Formula; Space group; Functional; Result; measured
tetragonal Ruddlesden-Popper Sr3Hf2O7; #139; hybrid DFT (HSE06); computed lowest direct bandgap 5.48 eV; -
ThN2H2; #62; hybrid DFT (HSE06); computed lowest direct bandgap 4.01 eV; -
titanium orthosilicate; #141; hybrid DFT (HSE06); computed lowest direct bandgap 4.45 eV; -
elpasolite Cs2NaYBr6; #225; hybrid DFT (HSE06); computed lowest direct bandgap 5.47 eV; -
lithium metaphosphate; #9; r2SCAN+rVV10; computed lowest direct bandgap 6.38 eV; -
calcium nitride; #167; DFT (r2SCAN); computed lowest direct bandgap 1.39 eV; Ca3N2 (α, anti-bixbyite, Ia-3): band gap = 1.55 eV
Bi2Zn5Si4F36; #147; HSE06+D3; "computed lowest direct bandgap 4.87 eV; ρ_calc 4.50 g cm⁻³; energy above the convex hull of competing phases 2 meV atom⁻¹"; -
H2Si2O3; P321; r2SCAN+rVV10; computed lowest direct bandgap 7.48 eV; -
CuIrO2 (copper iridium oxide); #194; DFT (r2SCAN); computed lowest direct bandgap 1.54 eV; -
WSe3Cl; #2; hybrid DFT (HSE06); computed lowest direct bandgap 0.89 eV; -
potassium tin tribromide; #148; r2SCAN+rVV10; computed lowest direct bandgap 3.30 eV; -
Ge2O3Cl2; #150; hybrid DFT (HSE06); computed lowest direct bandgap 5.72 eV; -
LaLuSe2S; P21/m; hybrid DFT (HSE06); computed lowest direct bandgap 2.51 eV; -
RbNaO; P4/nmm; hybrid DFT (HSE06); computed lowest direct bandgap 3.94 eV; -
CsZn2AlS4 (cesium zinc aluminum sulfide); #46; hybrid DFT (HSE06); computed lowest direct bandgap 4.50 eV; -
Rb2ThF6; Immm; DFT (r2SCAN); computed lowest direct bandgap 7.44 eV; -